First-principles data

r2SCAN+D4 run on BP4S3Br3 (P21/m, no. 11) finished: magnetic moment per atom = 0.00 μ_B/atom
r2SCAN+rVV10 run on AgSn3Te4 (Pm-3m, no. 221) finished: magnetic moment per atom = 0.00 μ_B/atom
r2SCAN run on YMn6Sn6 (Y166) (P6/mmm, no. 191) (remark: the magnetic order is undecided) finished: magnetic moment per atom = 1.60 μ_B/atom
r2SCAN run on Rh3Ge (I4/mcm, no. 140) finished: magnetic moment per atom = 0.00 μ_B/atom
r2SCAN run on CoMnN2 (R-3m, no. 166) (remark: the magnetic order is undecided) finished: magnetic moment per atom = 0.00 μ_B/atom
r2SCAN+rVV10 run on CaCu2O4 (I41/a, no. 88) finished: magnetic moment per atom = 0.00 μ_B/atom
r2SCAN run on Mn3Fe5 (Pmm2, no. 25) finished: magnetic moment per atom = 0.00 μ_B/atom
r2SCAN run on CoHf2N2 (I4/mmm, no. 139) finished: magnetic moment per atom = 0.16 μ_B/atom
PBEsol run on CaNi2Ge2 (I4/mmm, no. 139) finished: magnetic moment per atom = 0.00 μ_B/atom
HSE06 run on LiNi2O4 (Imma, no. 74) finished: magnetic moment per atom = 0.14 μ_B/atom
r2SCAN+rVV10 run on BaP3 (C2/m, no. 12) finished: magnetic moment per atom = 0.00 μ_B/atom
r2SCAN run on InGaAsP (R3m) finished: magnetic moment per atom = 0.00 μ_B/atom
r2SCAN run on hilgardite-1A (Ca2B5O9Cl·H2O) finished: magnetic moment per atom = 0.00 μ_B/atom
r2SCAN run on Ho4AsS3 (Pm-3m, no. 221) (remark: 4f moments left out) finished: magnetic moment per atom = 0.00 μ_B/atom
r2SCAN run on Ti2MoC2 (C2/m, no. 12) finished: magnetic moment per atom = 0.00 μ_B/atom
r2SCAN run on chalcopyrite BeSiAs2 (I-42d) finished: magnetic moment per atom = 0.00 μ_B/atom